Relaxed structures from a DFT study of these cases:
- an O vacancy with added Cl near the interface of amorphous HfO2 on amorphous SiO2
- an O vacancy near the interface of amorphous HfO2 on amorphous SiO2

They can include metastable forms and reference structures, such as a clean host or a free molecule. Learned potentials proposed many of the starting structures, and made any amorphous part.

A periodic cell (ClHf40O149Si35, charge -1), relaxed in r2SCAN:
225
Lattice="11 0 0 0 11 0 0 0 24.3671" pbc="T T T"
O 6.99 3.696 0.045
Hf 8.028 7.347 0.135
Si 7.927 2.366 0.162
Hf 3.297 10.801 0.183
O 1.195 3.232 0.539
O 0.736 8.759 0.551
O 6.948 1.273 0.915
Hf 4.304 7.64 0.857
O 9.261 2.789 1.022
Hf 10.559 4.605 1.122
O 1.613 0.28 1.181
O 6.228 8.011 1.182
O 8.697 5.805 1.441
O 9.005 8.704 1.393
Hf 10.775 10.447 1.375
Hf 7.218 10.085 1.472
O 3.929 0.918 1.851
O 3.417 9.297 1.868
O 8.938 0.151 1.957
Hf 2.143 2.075 2.086
O 0.62 5.865 2.244
O 3.434 6.731 2.422
O 4.141 3.402 2.483
Hf 5.615 1.975 2.667
O 0.105 1.331 2.783
O 5.794 10.799 2.915
O 7.349 3.018 2.958
O 0.185 9.173 2.98
Hf 9.21 1.887 3.093
O 9.797 4.109 3.182
Hf 7.89 4.987 3.214
Hf 1.629 7.668 3.187
O 7.507 9.143 3.287
O 1.436 3.414 3.398
Hf 9.32 8.311 3.408
Hf 3.707 10.463 3.502
Hf 4.024 5.116 3.621
O 5.981 5.517 3.608
O 2.481 0.988 3.924
Hf 0.369 5.002 4.287
O 8.37 6.68 4.278
O 8.173 0.602 4.36
O 10.939 7.146 4.385
O 2.762 8.757 4.446
O 2.186 5.987 4.511
O 5.327 1.681 4.6
Hf 6.659 10.112 4.84
Hf 1.139 1.997 5.078
O 10.022 2.326 5.126
O 3.882 3.884 5.244
O 4.665 10.19 5.236
O 9.239 9.123 5.302
O 7.662 4.444 5.433
O 6.149 8.178 5.44
O 4.455 6.319 5.508
O 0.286 0.195 5.755
O 1.285 3.914 5.774
Hf 6.547 6.22 5.759
O 10.168 5.331 5.957
Hf 9.202 0.318 6.087
Hf 4.151 8.366 6.138
Hf 9.88 7.353 6.214
Hf 4.452 2.214 6.317
Hf 2.769 5.198 6.499
Hf 9.14 3.628 6.554
O 2.442 1.633 6.665
O 7.277 10.672 6.681
O 8.095 6.857 7.022
O 8.394 1.852 7.127
O 0.444 8.24 7.088
Hf 0.844 10.298 7.412
O 3.293 6.965 7.514
O 2.723 9.593 7.454
O 4.869 0.588 7.571
O 5.905 2.893 7.572
O 3.445 3.773 7.811
O 1.196 5.685 7.815
O 9.777 10.362 7.829
O 0.104 3.156 7.929
O 5.899 5.848 7.908
O 5.112 8.705 7.894
Hf 6.783 1.003 8.209
O 8.858 4.321 8.428
Hf 1.696 7.562 8.613
Hf 2.045 2.374 8.652
O 0.707 0.708 8.821
Hf 7.787 6.055 8.899
Hf 4.143 10.248 8.975
Hf 10.892 4.702 9.104
O 9.818 6.625 9.151
Hf 5.013 3.914 9.255
Hf 4.871 7.253 9.33
O 3.095 0.908 9.508
O 6.259 10.414 9.503
O 8.434 1.216 9.638
O 0.469 9.048 9.622
O 3.222 8.411 9.717
O 6.906 7.572 9.798
Hf 10.059 10.93 9.828
O 3.853 5.654 10.048
O 5.924 2.182 10.06
O 6.854 4.63 10.108
O 1.105 6.358 10.239
O 1.376 3.648 10.264
Hf 7.957 2.974 10.585
O 9.11 9.264 10.688
O 9.834 3.783 10.843
Hf 10.463 7.657 10.789
Hf 7.086 9.323 10.953
Hf 4.111 1.676 11.23
O 4.194 10.586 11.179
O 5.142 8.276 11.337
O 10.639 0.991 11.384
O 8.942 6.591 11.671
Hf 0.308 2.757 11.778
Hf 2.347 5.621 11.764
Cl 4.284 3.987 12.175
Si 4.272 9.355 12.204
O 7.352 10.846 12.165
O 2.264 1.742 12.313
O 7.752 2.453 12.417
O 0.711 7.163 12.451
O 5.357 1.448 12.823
O 1.07 4.451 12.91
O 7.31 8.149 12.95
O 2.817 9.089 12.853
Si 6.918 1.165 12.998
Si 8.434 6.957 13.135
O 3.353 6.399 13.317
O 5.252 9.678 13.48
Si 1.78 1.477 13.856
O 0.429 2.418 13.916
O 7.754 5.784 13.998
Si 0.226 7.228 14.015
O 9.649 7.633 13.969
O 1.399 10.935 14.085
Si 6.306 8.678 14.166
Si 2.106 9.497 14.258
O 9.614 4.061 14.426
O 7.409 0.958 14.547
Si 0.267 4.217 14.501
Si 4.311 6.274 14.61
O 5.51 7.379 14.661
O 0.995 8.446 14.721
O 4.971 4.795 14.772
O 0.448 5.859 14.791
O 2.863 1.955 14.93
Si 8.386 4.829 15.153
O 7.278 9.408 15.229
O 3.209 9.543 15.424
Si 7.805 10.902 15.676
O 7.192 3.925 15.796
O 0.676 3.795 16.034
Si 5.585 3.975 16.03
O 3.527 6.498 16.024
O 9.379 10.991 16.106
O 5.028 2.463 16.208
Si 3.514 1.95 16.412
O 8.955 5.749 16.366
Si 3.502 9.935 16.948
O 0.506 1.305 16.967
O 7.078 0.234 17.08
O 3.349 0.521 17.119
O 5.043 9.666 17.244
Si 1.029 2.839 17.266
Si 10.11 0.602 17.427
O 2.641 2.905 17.387
O 5.011 4.735 17.365
Si 4.263 6.178 17.435
O 5.484 7.19 17.701
Si 9.054 5.772 17.971
O 2.612 9.066 17.971
Si 6.271 10.265 18.064
O 9.262 1.765 18.196
O 10.376 6.564 18.455
O 8.954 4.286 18.561
O 3.171 6.478 18.592
O 7.112 8.983 18.587
O 10.327 10.464 18.564
O 0.355 3.27 18.683
O 7.819 6.5 18.654
Si 6.592 7.471 18.825
Si 9.791 3.029 19.068
Si 2.685 7.942 19.139
O 5.879 0.131 19.366
O 1.24 7.797 19.779
Si 10.733 7.261 19.871
Si 9.82 10.164 20.082
O 9.82 8.556 20.235
O 5.995 7.188 20.299
O 3.719 8.461 20.29
O 8.336 10.733 20.362
Si 6.896 0.423 20.587
O 7.074 2.013 20.733
O 9.556 2.819 20.663
O 10.548 6.165 21.058
O 10.799 10.903 21.148
Si 4.717 7.565 21.211
Si 8.217 2.785 21.581
O 3.866 6.276 21.683
O 7.689 4.267 21.93
O 6.206 10.847 21.921
O 5.332 8.418 22.456
Si 0.346 0.339 22.607
O 0.914 1.877 22.559
Si 10.655 6.563 22.637
O 1.012 7.508 22.636
O 5.13 4.23 22.666
O 2.525 4.121 22.75
Si 3.805 5.145 22.864
O 1.647 10.291 22.897
O 8.405 1.998 23.002
Si 6.111 9.716 23.042
Si 6.63 4.625 23.119
O 9.389 7.412 23.102
Si 1.934 2.781 23.466
O 6.763 6.154 23.523
Si 1.529 8.717 23.543
O 10.756 5.306 23.66
O 10.377 0.053 23.837
O 3.128 8.678 23.841
O 7.511 9.367 23.766
O 3.105 1.762 23.939
O 3.868 5.95 24.253
O 5.274 10.293 24.321

A periodic cell (ClHf40O149Si35, charge +1), relaxed in r2SCAN:
225
Lattice="11 0 0 0 11 0 0 0 24.3671" pbc="T T T"
Hf 8.024 7.334 0.112
Si 8.016 2.311 0.2
O 7.021 3.619 0.204
Hf 3.202 10.752 0.23
O 0.675 8.61 0.405
O 1.136 3.255 0.525
Hf 4.324 7.644 0.841
O 7.071 1.158 0.924
O 9.36 2.76 1.019
Hf 10.63 4.684 1.105
Hf 10.772 10.226 1.204
O 1.5 0.264 1.286
O 8.749 5.725 1.261
O 6.252 8.067 1.255
O 9.03 8.651 1.424
Hf 7.317 10.039 1.519
O 3.947 0.848 1.822
O 3.327 9.248 1.894
O 9.159 0.158 2.013
Hf 2.268 2.186 2.026
O 4.29 3.295 2.299
O 0.571 6.038 2.277
O 3.461 6.736 2.43
Hf 5.724 1.889 2.538
O 7.464 2.905 2.897
Hf 7.847 4.901 2.945
O 0.258 9.125 2.949
O 5.828 10.747 2.861
O 0.364 1.837 3.043
Hf 9.348 1.918 3.09
O 1.958 3.899 3.129
O 9.855 4.179 3.162
Hf 1.737 7.695 3.226
O 5.926 5.454 3.35
Hf 3.856 4.944 3.436
O 7.694 9.284 3.388
Hf 9.433 8.308 3.517
Hf 3.713 10.494 3.494
O 2.63 1.137 3.903
O 8.283 6.662 3.949
Hf 0.413 5.099 4.264
O 8.301 0.636 4.399
O 5.542 1.664 4.521
O 2.794 8.84 4.506
O 2.255 6.081 4.579
O 10.97 7.151 4.551
Hf 6.699 10.281 4.829
Hf 1.15 2.011 5.017
O 10.015 2.368 5.166
O 4.03 3.947 5.215
O 7.58 4.456 5.174
O 4.698 10.321 5.216
Hf 6.594 6.364 5.25
O 6.184 8.334 5.319
O 9.371 8.987 5.481
O 1.392 3.926 5.628
O 4.597 6.386 5.576
O 0.37 0.206 5.673
O 10.163 5.285 5.971
Hf 9.3 0.38 6.138
Hf 4.227 8.468 6.135
Hf 4.586 2.221 6.159
Hf 8.941 3.682 6.367
O 2.601 1.668 6.511
Hf 2.913 5.259 6.477
Hf 9.933 7.286 6.463
O 7.415 10.655 6.708
O 7.908 6.672 6.865
O 8.491 1.87 7.197
O 0.624 8.158 7.202
O 2.961 9.877 7.22
Hf 1.007 10.144 7.209
O 6.122 2.948 7.398
O 5.02 0.704 7.524
O 3.299 7.085 7.496
O 0.194 2.951 7.781
O 1.303 5.598 7.785
O 3.563 3.758 7.855
O 5.172 8.827 7.916
O 10.022 10.459 7.859
Hf 6.925 0.972 8.236
O 8.945 4.374 8.269
Hf 2.005 2.249 8.395
O 5.655 5.758 8.37
O 1.23 0.404 8.793
Hf 7.725 6.062 8.823
O 9.702 6.812 8.826
Hf 1.786 7.41 8.846
Hf 10.924 4.587 8.894
Hf 4.13 10.465 8.898
Hf 5.333 3.826 9.012
Hf 4.834 7.445 9.342
O 3.586 1.548 9.59
O 3.178 8.788 9.566
O 6.197 10.467 9.57
O 8.605 1.061 9.679
O 6.91 7.615 9.796
O 0.489 8.917 9.778
O 6.19 2.175 9.947
Hf 10.323 10.81 9.854
O 1.458 3.453 9.951
O 7.1 4.51 10.009
O 3.267 6.341 10.092
O 0.75 6.184 10.212
Hf 8.148 2.842 10.57
O 9.97 3.799 10.726
Hf 10.282 7.564 10.679
O 9.102 9.306 10.686
Hf 7.085 9.356 10.963
O 10.946 1.05 11.251
O 5.057 8.385 11.327
O 4.079 10.709 11.313
Cl 4.457 4.196 11.496
Hf 4.138 1.69 11.554
Hf 0.535 2.909 11.614
O 8.817 6.514 11.633
Hf 2.272 6.04 11.84
Si 4.189 9.401 12.27
O 7.297 10.817 12.262
O 7.926 2.401 12.427
O 1.52 4.435 12.44
O 0.587 7.206 12.427
O 2.368 1.784 12.536
O 5.487 1.587 12.947
O 2.708 9.147 12.895
O 7.224 8.07 12.95
Si 7.053 1.188 13.071
Si 8.313 6.837 13.115
O 3.431 6.527 13.403
O 5.17 9.623 13.565
Si 1.7 1.513 14.013
O 0.487 2.675 14.005
O 7.676 5.617 13.951
Si 0.115 7.109 13.993
O 9.537 7.445 13.996
O 1.219 10.969 14.119
Si 6.287 8.65 14.212
Si 1.938 9.504 14.302
O 0.368 5.592 14.547
O 7.509 1.004 14.611
Si 4.304 6.304 14.722
O 0.899 8.328 14.709
O 9.397 3.861 14.802
O 4.818 4.753 14.823
O 5.575 7.342 14.816
Si 10.994 4.035 14.914
O 2.739 1.875 15.151
O 7.328 9.422 15.173
Si 8.183 4.823 15.28
O 3.002 9.603 15.496
Si 7.863 10.883 15.695
O 7.008 3.963 15.956
Si 5.405 3.964 16.125
O 3.482 6.557 16.109
O 9.436 10.974 16.108
O 4.932 2.43 16.312
O 0.513 3.83 16.41
O 8.763 5.864 16.381
Si 3.448 1.891 16.608
Si 3.491 9.898 16.998
O 7.127 0.183 17.094
O 0.505 1.274 17.084
O 5.07 9.644 17.084
O 3.343 0.466 17.314
O 4.828 4.718 17.446
Si 10.087 0.563 17.48
Si 0.996 2.774 17.542
O 2.599 2.87 17.579
Si 4.135 6.178 17.55
O 5.351 7.171 17.879
Si 8.956 5.786 17.989
Si 6.264 10.195 18.009
O 2.705 9.011 18.072
O 9.227 1.726 18.232
O 10.251 6.641 18.422
O 9.024 4.258 18.45
O 7.109 8.91 18.527
O 10.253 10.384 18.569
O 3.027 6.428 18.697
O 7.691 6.362 18.765
Si 6.544 7.442 18.911
O 0.329 3.124 18.965
Si 9.713 2.992 19.13
O 5.826 0.039 19.315
Si 2.623 7.912 19.255
O 1.118 7.876 19.753
Si 10.636 7.281 19.858
Si 9.741 10.136 20.093
O 9.697 8.535 20.289
O 6.014 7.31 20.423
O 8.274 10.745 20.364
O 3.614 8.363 20.471
Si 6.793 0.343 20.577
O 9.354 2.836 20.689
O 6.897 1.933 20.817
O 10.487 6.134 21.002
O 10.77 10.891 21.096
Si 4.699 7.505 21.331
Si 8.045 2.74 21.625
O 3.956 6.129 21.718
O 6.099 10.665 21.859
O 7.523 4.209 22.034
O 0.875 1.846 22.543
O 1.006 7.494 22.483
Si 0.312 0.31 22.554
Si 10.651 6.541 22.575
O 5.292 8.281 22.649
O 2.476 4.079 22.745
O 5.05 4.098 22.945
Si 3.759 5.077 22.949
O 1.62 10.274 22.874
O 8.363 1.955 23.019
O 9.366 7.362 23.072
Si 6.051 9.661 23.094
Si 6.556 4.547 23.299
Si 1.527 8.663 23.431
Si 1.853 2.767 23.469
O 10.841 5.324 23.622
O 6.672 6.083 23.699
O 3.09 8.66 23.845
O 7.484 9.369 23.795
O 10.319 10.984 23.754
O 2.987 1.768 24.076
O 3.749 5.956 24.296
O 5.178 10.287 24.311

A periodic cell (ClHf40O149Si35, charge +3), relaxed in r2SCAN:
225
Lattice="11 0 0 0 11 0 0 0 24.3671" pbc="T T T"
Hf 7.965 7.358 0.07
Si 7.884 2.313 0.19
O 6.93 3.652 0.207
Hf 3.18 10.746 0.198
O 0.572 8.667 0.442
O 1.101 3.254 0.601
Hf 4.261 7.624 0.833
O 6.932 1.188 0.96
O 9.241 2.752 1.015
Hf 10.52 4.637 1.053
O 8.685 5.73 1.246
O 1.514 0.219 1.286
O 6.176 8.056 1.272
Hf 10.713 10.294 1.292
O 8.931 8.637 1.455
Hf 7.197 10.019 1.517
O 3.892 0.832 1.847
O 3.274 9.208 1.925
O 8.983 0.115 2.009
Hf 2.156 2.072 2.035
O 0.531 5.897 2.312
O 4.098 3.303 2.415
O 3.37 6.689 2.431
Hf 5.601 1.896 2.598
O 0.174 1.52 2.945
O 7.326 2.932 2.921
Hf 7.779 4.907 2.881
O 5.736 10.748 2.929
O 0.191 9.085 2.976
Hf 9.216 1.877 3.063
O 9.731 4.135 3.133
Hf 1.657 7.647 3.24
O 5.889 5.488 3.355
O 7.578 9.277 3.421
O 1.569 3.503 3.526
Hf 3.948 5.018 3.505
Hf 9.32 8.318 3.507
Hf 3.682 10.416 3.497
O 2.532 0.986 3.895
O 8.227 6.627 3.974
Hf 0.278 5.014 4.23
O 8.215 0.65 4.43
O 10.94 7.124 4.522
O 2.793 8.713 4.544
O 5.474 1.629 4.611
O 2.181 5.891 4.569
Hf 1.073 1.925 4.905
Hf 6.621 10.298 4.875
O 9.984 2.43 5.137
O 3.925 3.848 5.213
O 7.434 4.43 5.238
O 4.598 10.298 5.328
O 4.552 6.342 5.449
Hf 6.656 6.346 5.362
O 6.156 8.322 5.409
O 0.241 0.161 5.525
O 9.276 8.993 5.487
O 10.098 5.231 5.897
O 1.29 3.785 5.986
Hf 4.232 8.407 6.136
Hf 9.224 0.337 6.157
Hf 4.526 2.191 6.252
Hf 8.854 3.669 6.337
Hf 10.038 7.331 6.399
Hf 2.977 5.289 6.454
O 2.43 1.436 6.56
O 7.298 10.727 6.758
O 8.06 6.71 6.861
O 0.551 8.53 7.053
O 8.483 1.883 7.214
Hf 1.151 10.526 7.175
O 0.685 3.37 7.254
O 1.168 5.958 7.424
O 5.998 2.844 7.512
O 2.873 9.52 7.519
O 3.466 6.946 7.57
O 3.564 3.786 7.734
O 4.668 0.749 7.916
O 10.214 10.746 7.88
O 5.224 8.746 7.96
O 5.891 5.703 8.141
O 9.142 4.338 8.259
Hf 6.899 1.063 8.37
Hf 2.291 2.305 8.531
Hf 1.786 7.743 8.499
Hf 0.049 4.885 8.736
Hf 7.856 6.019 8.817
O 9.888 6.782 8.825
O 1.433 0.539 8.94
Hf 4.318 10.162 9.058
Hf 5.253 3.905 9.277
Hf 4.984 7.216 9.315
O 6.368 10.416 9.543
O 8.661 1.134 9.694
O 1.056 3.371 9.656
O 0.592 9.05 9.721
O 7.007 7.54 9.77
O 3.252 8.323 9.791
O 3.703 2.501 9.932
Hf 10.405 10.887 9.902
O 6.259 2.186 10.04
O 7.155 4.519 9.984
O 1.121 6.328 9.956
O 3.987 5.613 10.059
Hf 8.209 2.88 10.668
Hf 10.511 7.604 10.665
O 9.269 9.303 10.664
O 9.941 3.963 10.931
Hf 7.246 9.299 10.966
O 5.19 8.519 11.213
O 4.155 10.822 11.172
O 10.991 1.155 11.274
O 8.948 6.6 11.514
Hf 0.51 3.017 11.63
Hf 2.627 6.049 11.58
Hf 4.274 1.841 11.776
O 1.911 4.392 12.009
Cl 5.146 4.115 12.056
Si 4.309 9.513 12.199
O 7.445 10.78 12.221
O 0.789 7.108 12.271
O 7.97 2.363 12.494
O 2.452 1.773 12.576
O 2.826 9.286 12.815
O 7.342 8.058 12.904
Si 8.46 6.837 13.029
Si 7.179 1.095 13.13
O 5.585 1.373 13.114
O 3.522 6.564 13.289
O 5.296 9.62 13.495
Si 0.308 7.049 13.847
O 0.559 2.755 13.914
O 7.814 5.623 13.861
O 9.732 7.416 13.855
Si 1.73 1.52 14.018
O 1.234 10.978 14.098
Si 6.381 8.621 14.172
Si 2.031 9.542 14.236
O 0.514 5.513 14.377
O 7.718 0.9 14.628
O 1.067 8.28 14.557
Si 4.335 6.326 14.658
O 5.643 7.317 14.741
O 9.452 3.874 14.82
O 4.788 4.767 14.805
Si 0.044 4.04 14.915
O 2.706 1.912 15.196
Si 8.221 4.845 15.242
O 7.417 9.345 15.169
O 3.072 9.657 15.441
Si 7.976 10.783 15.74
O 7.008 4.007 15.875
O 3.504 6.622 16.029
Si 5.408 3.993 16.097
O 9.533 10.864 16.191
O 4.941 2.459 16.298
O 0.577 3.833 16.396
O 8.771 5.892 16.351
Si 3.464 1.916 16.636
Si 3.515 9.916 16.969
O 7.189 0.113 17.1
O 0.534 1.288 17.121
O 5.089 9.641 17.068
O 3.378 0.478 17.312
O 4.822 4.762 17.402
Si 10.139 0.546 17.54
Si 4.104 6.211 17.492
Si 1.021 2.79 17.571
O 2.624 2.88 17.629
O 5.296 7.204 17.895
Si 8.925 5.791 17.967
O 2.678 9.024 18.002
Si 6.275 10.169 18.015
O 9.242 1.714 18.245
O 9.022 4.256 18.406
O 10.195 6.673 18.423
O 2.955 6.438 18.604
O 7.09 8.883 18.576
O 7.628 6.317 18.726
O 10.306 10.404 18.664
Si 6.505 7.414 18.921
O 0.32 3.157 18.973
Si 9.702 3.004 19.123
Si 2.585 7.924 19.185
O 5.814 0.038 19.298
O 1.095 7.897 19.734
Si 10.613 7.301 19.851
Si 9.712 10.141 20.149
O 9.677 8.539 20.338
O 5.983 7.252 20.44
O 3.599 8.361 20.393
O 8.238 10.745 20.39
Si 6.758 0.358 20.568
O 9.317 2.859 20.686
O 6.857 1.952 20.793
O 10.484 6.137 20.991
O 10.696 10.899 21.196
Si 4.643 7.507 21.294
Si 7.999 2.754 21.608
O 3.86 6.163 21.722
O 6.05 10.706 21.869
O 7.494 4.226 22.04
O 0.958 7.505 22.53
Si 0.256 0.345 22.623
O 0.818 1.881 22.604
Si 10.619 6.533 22.559
O 5.207 8.31 22.621
O 2.415 4.098 22.785
O 4.999 4.12 22.897
Si 3.705 5.093 22.934
O 1.57 10.304 22.93
O 8.258 1.954 23.021
O 9.328 7.337 23.071
Si 5.996 9.668 23.069
Si 6.498 4.569 23.273
Si 1.814 2.788 23.509
Si 1.441 8.688 23.476
O 10.791 5.302 23.61
O 6.609 6.104 23.691
O 7.423 9.359 23.788
O 10.287 0.058 23.858
O 3.014 8.666 23.882
O 2.94 1.78 24.122
O 3.714 5.944 24.303
O 5.155 10.269 24.339

A periodic cell (ClHf40O149Si35, charge +1), relaxed in r2SCAN:
225
Lattice="11 0 0 0 11 0 0 0 24.3671" pbc="T T T"
Si 8.044 2.291 0.14
O 7.032 3.592 0.128
Hf 8.032 7.319 0.123
Hf 3.235 10.656 0.228
O 0.754 8.558 0.491
O 1.156 3.218 0.563
O 7.086 1.134 0.842
Hf 4.357 7.565 0.862
O 9.363 2.739 1.007
Hf 10.609 4.626 1.085
O 8.745 5.683 1.238
O 1.519 0.193 1.302
O 6.27 8.04 1.278
Hf 10.774 10.172 1.256
O 9.064 8.612 1.457
Hf 7.368 10.032 1.526
O 3.983 0.775 1.821
O 3.434 9.228 1.864
O 9.139 0.148 2.012
Hf 2.261 2.057 2.015
O 4.202 3.242 2.251
O 0.591 5.926 2.293
O 3.423 6.69 2.418
Hf 5.712 1.864 2.475
O 7.444 2.857 2.843
Hf 7.803 4.852 2.881
O 5.937 10.775 2.89
O 0.245 9.099 3.012
O 0.309 1.71 3.053
Hf 9.342 1.905 3.107
O 9.817 4.136 3.15
Hf 1.711 7.641 3.24
O 1.871 3.66 3.331
O 5.858 5.402 3.299
Hf 3.82 4.886 3.386
O 7.755 9.272 3.414
Hf 3.803 10.444 3.498
Hf 9.445 8.229 3.586
O 2.627 1.018 3.884
O 8.239 6.595 3.887
Hf 0.353 5.065 4.294
O 2.899 8.759 4.437
O 8.416 0.636 4.489
O 5.511 1.723 4.472
O 2.248 6.007 4.544
O 0.023 7.121 4.561
Hf 1.225 2.102 4.94
Hf 6.84 10.222 4.901
O 7.483 4.381 5.084
O 3.998 3.992 5.185
Hf 6.586 6.3 5.223
O 4.843 10.256 5.196
O 10.01 2.522 5.293
O 6.302 8.28 5.4
O 4.609 6.369 5.622
O 9.259 8.795 5.588
O 0.402 0.318 5.697
O 1.312 3.959 5.782
O 10.081 5.328 5.916
Hf 4.673 2.348 6.121
Hf 4.288 8.402 6.097
Hf 9.372 0.655 6.264
O 2.686 1.763 6.422
Hf 8.801 3.867 6.444
Hf 2.843 5.296 6.481
Hf 9.907 7.254 6.648
O 7.497 10.793 6.787
O 7.817 6.365 6.907
O 3.041 9.802 6.969
O 0.614 8.271 7.245
Hf 1.143 10.229 7.179
O 8.521 2.057 7.368
O 6.149 3.012 7.475
O 3.228 7.059 7.545
O 4.9 0.861 7.604
O 3.611 3.868 7.768
O 1.193 5.6 7.867
O 5.129 8.78 7.93
O 10.277 10.77 7.952
Hf 6.863 1.044 8.306
O 0.458 2.783 8.349
Hf 2.316 2.277 8.352
O 9.159 4.558 8.357
O 5.562 5.744 8.575
O 2.058 0.315 8.704
Hf 4.041 10.377 8.743
O 9.497 7.188 8.802
Hf 7.671 6.089 8.949
Hf 1.67 7.418 8.9
Hf 5.26 3.787 9.158
Hf 0.003 4.499 9.171
Hf 4.708 7.41 9.384
O 3.047 8.797 9.48
O 6.097 10.517 9.51
O 8.519 1.007 9.757
O 3.725 2.343 9.781
O 6.791 7.672 9.796
O 0.39 8.987 9.873
Hf 10.182 10.769 9.938
O 7.144 4.432 9.993
O 6.183 2.143 10.071
O 0.525 6.245 10.228
O 3.066 6.428 10.269
Hf 8.106 2.787 10.686
O 1.528 3.959 10.715
O 9.927 3.651 10.835
Hf 10.154 7.654 10.751
O 8.969 9.349 10.792
Hf 6.936 9.426 10.935
O 0.136 1.015 11.032
O 4.952 8.524 11.216
O 3.93 10.865 11.288
O 8.623 6.481 11.484
Hf 4.203 1.831 11.667
Cl 4.646 4.39 11.684
Hf 1.99 5.694 11.829
Hf 0.395 2.751 11.937
Si 4.086 9.502 12.178
O 7.174 10.893 12.224
O 0.508 7.129 12.437
O 2.42 2.017 12.536
O 7.949 2.399 12.559
O 7.024 8.079 12.83
O 2.717 8.93 12.808
Si 8.162 6.893 12.975
O 5.488 1.682 13.115
Si 7.03 1.196 13.162
O 0.795 4.446 13.243
O 3.104 6.197 13.436
O 5.076 9.711 13.479
O 9.39 7.701 13.676
O 0.259 1.992 13.815
O 7.623 5.719 13.92
Si 1.77 1.518 13.993
Si 10.962 7.404 13.958
Si 6.1 8.626 14.122
O 1.881 10.951 14.111
Si 2.101 9.394 14.253
O 0.678 8.71 14.528
O 5.304 7.314 14.585
O 7.531 0.884 14.652
O 9.521 4.134 14.687
Si 0.093 4.572 14.736
Si 4.138 6.152 14.66
O 4.817 4.669 14.786
O 0.164 6.186 14.971
O 2.713 2.205 15.072
O 7.16 9.311 15.141
Si 8.185 4.884 15.21
O 3.082 9.135 15.497
Si 7.808 10.722 15.709
O 7.055 3.885 15.788
O 0.721 3.904 16.06
Si 5.456 3.882 16.065
O 3.446 6.39 16.115
O 9.38 10.765 16.138
O 4.95 2.356 16.3
O 8.584 5.939 16.382
Si 3.415 1.896 16.495
O 0.395 1.355 16.849
O 3.191 0.368 16.91
Si 3.428 9.783 16.937
O 7.076 0.073 17.092
O 4.984 9.613 17.235
Si 0.962 2.844 17.266
Si 10.082 0.547 17.39
O 4.926 4.638 17.412
Si 4.228 6.101 17.505
O 2.555 2.775 17.55
O 5.494 7.082 17.699
Si 8.894 5.774 17.963
O 9.176 1.684 18.136
O 2.604 9.019 18.083
Si 6.209 10.18 18.087
O 8.842 4.213 18.323
O 10.266 6.513 18.389
O 0.23 3.258 18.647
O 10.41 10.471 18.557
O 3.196 6.438 18.701
O 7.021 8.904 18.664
O 7.766 6.421 18.878
Si 6.518 7.389 18.9
Si 9.658 2.997 18.962
Si 2.638 7.88 19.233
O 5.851 0.114 19.35
O 1.151 7.696 19.739
Si 10.634 7.207 19.809
Si 9.829 10.138 20.038
O 9.755 8.529 20.165
O 5.854 7.121 20.337
O 8.362 10.772 20.284
O 3.581 8.396 20.466
Si 6.892 0.379 20.56
O 9.428 2.867 20.561
O 6.993 1.967 20.801
O 10.437 6.115 21.002
O 10.827 10.812 21.131
Si 4.638 7.494 21.314
Si 8.164 2.778 21.565
O 3.836 6.182 21.797
O 6.254 10.693 21.863
O 7.634 4.241 21.999
O 0.984 7.462 22.51
O 5.352 8.299 22.55
Si 0.345 0.238 22.591
O 0.897 1.781 22.593
Si 10.629 6.511 22.567
O 2.515 4.017 22.783
O 5.113 4.12 22.797
O 1.66 10.204 22.932
O 8.488 1.991 22.967
Si 3.786 5.04 22.955
O 9.37 7.357 23.083
Si 6.102 9.658 23.056
Si 6.607 4.55 23.222
Si 1.877 2.715 23.506
Si 1.553 8.585 23.477
O 10.821 5.283 23.609
O 6.695 6.075 23.677
O 3.132 8.541 23.842
O 7.502 9.34 23.821
O 10.347 10.897 23.787
O 2.995 1.712 24.132
O 5.187 10.287 24.237
O 3.843 5.832 24.357
